First-principles data

| formula | space group | system | functional | remark | result |
|---|---|---|---|---|---|
| β-Si3N4(0001) with NH2 and NH coverages of 6.0 and 6.0 nm⁻² | - | band of the antisymmetric deformation of CH3 bonded to O (6 modes per cell) at the reacting site after the step N-H* + Hf(OMe)4 → N-Hf(OMe)3* + MeOH, computational cell 1.5 nm² in area | rev-vdW-DF2 | not checked against measurements; the product may have lower forms | IR intensity per cell from the dynamic dipole normal to the surface 3.9 km/mol |
| elementary step CNH2* → CNH* + H* at the Si/Ti-terminated (0001) surface of Ti5Si3 | - | - | r²SCAN+rVV10//rev-vdW-DF2 | the same calculation in rev-vdW-DF2 missed its lab check; run without spin, with rev-vdW-DF2's change with spin added; the program warned about an electronic state; the barrier may be too low, as DFT didn't follow the whole path | E_a from the adsorbed reactant 0.90 eV |
| CsCl-type LaTl | #221 | DFT-r2SCAN optimised crystal structure | r²SCAN + spin-orbit coupling + Boltzmann transport with a constant relaxation time | the same calculation in r2SCAN missed its lab check on Hall coefficients for a constant mean free path; the mean Hall coefficient's sign depends on the scattering that is assumed | weak-field ordinary Hall coefficient at 295 K -11.3 ×10⁻¹⁰ m³/C |
| HCl on the GaN(0001) surface with three Cl atoms per four top-layer Ga | - | undissociated, 0.95 molecules/nm² | r²SCAN+rVV10 | the slab has an unscreened polarization field | shortest hydrogen bond (Cl-H···Cl), adsorbate H to acceptor 2.55 Å; largest adsorption-induced change in Cl-H bond length 0.008 Å |